When H interstitial near the o-HfO₂(100)/a-SiO₂ interface (host a-SiO₂, depth from interface 2: 1.5 Å, bonded neighbors: 1 O at q = +1, 1 Hf and 1 Si at q = -1) is calculated with HISS (remark: one site in one model; its depth differs with its charge; the same calculation in HSE06 missed its lab check), the (+1/-1) charge transition level above the VBM of orthorhombic HfO₂ is 5.15 eV.
When V_O near the interface of orthorhombic HfO₂ with its (100) face on amorphous Al₂O₃ (a-Al₂O₃ side, 5.1 Å from interface 2, site with 3 Al nearest neighbors) is calculated with HISS (remark: one site in one model; a metastable level in HSE06; the same calculation in HSE06 missed its lab check), the (+1/0) charge transition level above the VBM of orthorhombic HfO₂ is 3.99 eV.